When TiNi3In2 (P4/mmm) is calculated with MGGAC, the density of states within about 0.2 eV of the Fermi energy is 0.346 states/eV per atom.
We ran HSEsol on zirconium dialuminide (#191) (uniaxial [1-100] strain of -3%) and found that its density of states within about 0.2 eV of the Fermi energy is 0.279 states/eV per atom, its mean magnitude of the group velocity on the Fermi surface is 8.419 10⁵ m/s and its σ_uniaxial (tensile > 0) is -6.032 GPa.
We ran WC on PtLu2O2 (#139) (remark: doubtful) and found that its density of states within about 0.2 eV of the Fermi energy is 0.025 states/eV per atom.
We ran HSE12s on AlW2 (#140) and found that its density of states within about 0.2 eV of the Fermi energy is 0.364 states/eV per atom, its G_VRH is 128.6 GPa, its aggregate Young's modulus Y (VRH) is 331.9 GPa, its c11 is 406.0 GPa, its c12 is 231.0 GPa and its c13 is 164.6 GPa.
When WVNbZr (#216) is calculated with HSE06, the density of states within about 0.2 eV of the Fermi energy is 1.131 states/eV per atom and the mean magnitude of the group velocity on the Fermi surface is 4.967 10⁵ m/s.
When CuInCa2P2 (#187) is calculated with r2SCAN, the density of states within about 0.2 eV of the Fermi energy is 0.394 states/eV per atom.
When gallium (#63) is calculated with MS1, the density of states within about 0.2 eV of the Fermi energy is 0.353 states/eV per atom and the mean magnitude of the group velocity on the Fermi surface is 14.16 10⁵ m/s.
When V3ZrC4 (#221) is calculated with PBEsol, the density of states within about 0.2 eV of the Fermi energy is 0.552 states/eV per atom, the G_VRH is 200.1 GPa, the aggregate Young's modulus Y (VRH) is 486.5 GPa, the c11 is 605.1 GPa, the c12 is 125.6 GPa and the c44 is 177.2 GPa.
When Y4CNS2 (P2/m) is calculated with vdW-DF, the density of states within about 0.2 eV of the Fermi energy is 0.238 states/eV per atom.
We ran r2SCAN on CuIn4Sb4S (R3m) and found that its density of states within about 0.2 eV of the Fermi energy is 0.502 states/eV per atom.
When ZrSc4N4 (#87) is calculated with HSE06, the density of states within about 0.2 eV of the Fermi energy is 0.254 states/eV per atom.
When GaZnCa (#194) (under 0.5 GPa pressure) is calculated with SG4, the density of states within about 0.2 eV of the Fermi energy is 0.396 states/eV per atom.
We ran HSE06 on Sn2RhRuBa2 (#115) (in the unit cell of Ba2RuRhGe2) (remark: doubtful: it relaxed to a cell whose proportions differ from the given one's by over 8%) and found that its density of states within about 0.2 eV of the Fermi energy is 0.747 states/eV per atom.
When InSr5 (#155) is calculated with MS-B86bl (remark: doubtful: the average over energy may be far from the value at the Fermi level itself, and can even change the other way), the density of states within about 0.2 eV of the Fermi energy is 1.171 states/eV per atom.
We ran mBEEF on CuNi4Sc (#216) (under 4 GPa pressure) and found that its density of states within about 0.2 eV of the Fermi energy is 0.918 states/eV per atom.
When Ta3Cu2 (I4/mmm) is calculated with optB86b-vdW, the density of states within about 0.2 eV of the Fermi energy is 0.580 states/eV per atom.
We ran LDA on Sn4NiMn3Lu2 (#21) and found that its density of states within about 0.2 eV of the Fermi energy is 0.908 states/eV per atom, its spin polarization ratio near the Fermi energy is -23.81 % and its largest atomic spin magnetic moment is 2.627 Bohr magnetons.
We ran HSE06 on AlZnCuTi (#47) (remark: doubtful: it relaxed to a cell whose proportions differ from the given one's by over 8%) and found that its density of states within about 0.2 eV of the Fermi energy is 0.426 states/eV per atom and its mean magnitude of the group velocity on the Fermi surface is 5.353 10⁵ m/s.
When MoSiC2 (#156) is calculated with r2SCAN+SOC, the density of states within about 0.2 eV of the Fermi energy is 0.414 states/eV per atom.
We ran rMS-RPBEl on LaYGa2 (P4/mmm) and found that its density of states within about 0.2 eV of the Fermi energy is 0.531 states/eV per atom and its mean magnitude of the group velocity on the Fermi surface is 4.271 10⁵ m/s.
When Mg4SrRb (#216) (in the unit cell of BaSrMg4) is calculated with MS0 (remark: doubtful), the density of states within about 0.2 eV of the Fermi energy is 0.786 states/eV per atom.
We ran HSE06 on Ni4PdSc (#216) (uniaxial [110] strain of +1.5%) and found that its density of states within about 0.2 eV of the Fermi energy is 0.755 states/eV per atom, its total energy per atom referenced to zero strain is 1.658 meV/atom and its σ_uniaxial (tensile > 0) is 2.879 GPa.
We ran PBEsol on Ru2CuNi (Pmm2) (on the lattice of Ru2PtNi) and found that its density of states within about 0.2 eV of the Fermi energy is 1.004 states/eV per atom, its mean magnitude of the group velocity on the Fermi surface is 3.240 10⁵ m/s, its directionally averaged bare plasma frequency is 5.275 eV and its mean ρ0 × λ over crystal directions is 7.035 10⁻¹⁶ Ω m².
When PdRu5Si4 (#123) is calculated with WC, the density of states within about 0.2 eV of the Fermi energy is 0.684 states/eV per atom.
We ran r2SCAN+SOC on C15 NaPt2 (Fd-3m) (remark: doubtful) and found that its density of states within about 0.2 eV of the Fermi energy is 0.429 states/eV per atom.
When Hf4CN3 (#65) (in the unit cell of Ti4CN3) is calculated with r2SCAN, the density of states within about 0.2 eV of the Fermi energy is 0.216 states/eV per atom.
When PdFeOTe (P4/nmm) (at 3 GPa) is calculated with PBEsol+SOC, the density of states within about 0.2 eV of the Fermi energy is 0.792 states/eV per atom, the largest atomic spin magnetic moment is 2.752 Bohr magnetons and the largest magnitude of the atomic orbital moment μL is 0.032 Bohr magnetons.
We ran PBEsol on ZnCoY2C (#123) and found that its density of states within about 0.2 eV of the Fermi energy is 0.609 states/eV per atom, its G_VRH is 58.71 GPa, its aggregate Young's modulus Y (VRH) is 150.0 GPa, its c11 is 220.6 GPa, its c12 is 34.37 GPa and its c13 is 48.67 GPa.
When Ta2SnS4Se2 (#12) is calculated with r2SCAN+D3(BJ), the density of states within about 0.2 eV of the Fermi energy is 0.168 states/eV per atom.
We ran PBEsol on Ta2CuCS2 (P3m1) and found that its density of states within about 0.2 eV of the Fermi energy is 0.227 states/eV per atom, its G_VRH is 78.73 GPa, its aggregate Young's modulus Y (VRH) is 206.0 GPa, its c11 is 277.0 GPa, its c12 is 99.58 GPa and its c13 is 137.4 GPa.
We ran HSE06 on ZnNiLa2 (#38) (under biaxial strain of +3% in the (001) plane, other dimensions fixed) and found that its density of states within about 0.2 eV of the Fermi energy is 0.743 states/eV per atom, its mean magnitude of the group velocity on the Fermi surface is 2.567 10⁵ m/s, its total energy per atom referenced to zero strain is 13.94 meV/atom and its average in-plane stress (tensile positive) is 2.671 GPa.
When IrPt4 (I4/m) is calculated with r2SCAN, the density of states within about 0.2 eV of the Fermi energy is 1.462 states/eV per atom.